Computed values

AgCu2Al (Imm2), -2.4% uniaxial strain along [001], other dimensions held | PBE | electronic density of states near the Fermi level (within about 0.4 eV) 0.284 states/eV per atom
TiWMo2Se6Te2 (Cm), +0.5% biaxial strain in the (100) plane | optB88-vdW | electronic density of states near the Fermi level (within about 0.4 eV) 0.351 states/eV per atom
HfVTi$_{2}$O$_{8}$ (No. 3), in the HfZrTi$_{2}$O$_{8}$ lattice | PBEsol (remark: doubtful) | electronic density of states near the Fermi level (within about 0.4 eV) 0.263 states/eV per atom | spin polarisation near the Fermi level 93.62 %
Pt$_{2}$SSe$_{3}$ (No. 12) | PW91 | electronic density of states near the Fermi level (within about 0.4 eV) 0.222 states/eV per atom